Simulation summary

We ran r2SCAN+rVV10//rev-vdW-DF2 on the reaction Ir(CH2CHCH2)3* → Ir(CH2CHCH2)2* + CH2CHCH2* on Ir(211) precovered with 5.5 H per nm² (1.82 nm² cell) (remark: the same calculation in rev-vdW-DF2 missed its lab check on clean surfaces' barriers) and found that its forward barrier E_a,fwd, referenced to the adsorbed reactant is 0.35 eV and its transition-state destabilisation relative to the clean surface, both energies referenced to the gas (positive = less stable) is 1.99 eV. When the reaction SiI3OCH(CH3)2* → CH3CH(CH3)O* + SiI3* on Si/Ti-terminated C54-TiSi2(131) (axes a < b < c) is calculated with RPBE//rev-vdW-DF2 (remark: an adsorbate has partly split; it probably has a faster way to split), the forward barrier E_a,fwd, referenced to the adsorbed reactant is 0.42 eV. We ran optB88-vdW//rev-vdW-DF2 on the reaction RhCp(CO)2* → RhCp(CO)* + CO* on Rh(211) precovered with 7.3 CO per nm² (slab area 1.78 × 10⁻¹⁴ cm² per cell) (remark: the same calculation in rev-vdW-DF2 missed its lab check on clean surfaces' barriers) and found that its forward barrier E_a,fwd, referenced to the adsorbed reactant is 0.14 eV, its transition-state energy referenced to the vapor-phase reactant is -3.27 eV and its transition-state destabilisation relative to the clean surface, both energies referenced to the gas (positive = less stable) is 1.21 eV. We ran RPBE//rev-vdW-DF2 on the elementary step SiH(CH3)3* + * → SiH(CH3)2* + CH3* on Pt(111) (remark: it probably has a faster way to split; the reactant is unbound in this method, so this means little) and found that its forward barrier E_a,fwd, referenced to the adsorbed reactant is 1.29 eV. We ran rev-vdW-DF2 on the surface reaction SiH3Cl* → SiH3* + Cl* on silicon-terminated tetragonal MoSi2(112) precovered with 1.8 C6H6/nm² (slab area 1.65 × 10⁻¹⁴ cm² per cell) (remark: this method missed its lab check on clean surfaces' barriers) and found that its forward barrier E_a,fwd, referenced to the adsorbed reactant is 0.62 eV and its transition-state energy referenced to the vapor-phase reactant is 0.19 eV. We ran r2SCAN+rVV10//rev-vdW-DF2 on Cl atom transfer from adsorbed AlHCl2 to the Al-terminated NiAl(100) surface, leaving AlHCl* (remark: the same calculation in rev-vdW-DF2 missed its lab check) and found that its forward barrier E_a,fwd, referenced to the adsorbed reactant is 0.24 eV and its transition-state energy referenced to the vapor-phase reactant is -2.54 eV. When the CH3CHCH2* → CH3CHCH* + H* step on the (101) face of Al/Cu-terminated θ-CuAl2 is calculated with r2SCAN+rVV10//rev-vdW-DF2 (remark: the same calculation in rev-vdW-DF2 missed its lab check), the forward barrier E_a,fwd, referenced to the adsorbed reactant is 0.87 eV and the transition-state energy referenced to the vapor-phase reactant is 0.38 eV. When the reaction Ni(acac)2* → Ni(acac)* + acac* on Ni/Si-terminated NiSi(010) (axes b < a < c) (acac: acetylacetonate) is calculated with optB88-vdW//rev-vdW-DF2 (remark: the same calculation in rev-vdW-DF2 missed its lab check; the surface itself rearranges; the barrier may be far too high, as the path may not begin at the reactant's lowest pose), the forward barrier E_a,fwd, referenced to the adsorbed reactant is 0.47 eV and the transition-state energy referenced to the vapor-phase reactant is -3.27 eV. When AlI2* → AlI* + I* over the clean Al-terminated D023-ZrAl3(110) surface is calculated with optB88-vdW//rev-vdW-DF2 (remark: the same calculation in rev-vdW-DF2 missed its lab check), the forward barrier E_a,fwd, referenced to the adsorbed reactant is 0.16 eV. We ran optB88-vdW//rev-vdW-DF2 on the reaction SiH3N(CH3)2* → N(CH3)2* + SiH3* on Ni-terminated δ-Ni2Si(100) (axes b < a < c) precovered with 3.8 N(CH3)2 per nm² (1.05 nm² cell) (remark: the same calculation in rev-vdW-DF2 missed its lab check on clean surfaces' barriers; the surface itself rearranges; the layer rearranges into a higher form than its reference, and a lower one may exist; the barrier may be too high, as the path starts above the reactants' lowest state) and found that its forward barrier E_a,fwd, referenced to the adsorbed reactant is 2.05 eV. When the reaction Al(C2H5)3* → Al(C2H5)2* + C2H5* on Al-terminated γ-TiAl(110) precovered with 8.8 Cl per nm² (slab area 1.37 × 10⁻¹⁴ cm² per cell) is calculated with RPBE//rev-vdW-DF2 (remark: the surface itself rearranges; the layer rearranges into a lower form than its reference; an adsorbed state may be short-lived; counts from the reactant's rearranged layer; the top may be too high, as its layer is in a higher form than the reactant's; the search may have missed a lower arrangement of the layer; may include a further rebuilding of the surface; the layer is metastable; the reactant is unbound in this method, so this means little), the forward barrier E_a,fwd, referenced to the adsorbed reactant is 0.53 eV. When the reaction AlH(N(CH3)3)* → AlH* + N(CH3)3* on Al-terminated Ni2Al3(10-11) is calculated with rev-vdW-DF2 (remark: this method missed its lab check), the forward barrier E_a,fwd, referenced to the adsorbed reactant is 0.68 eV.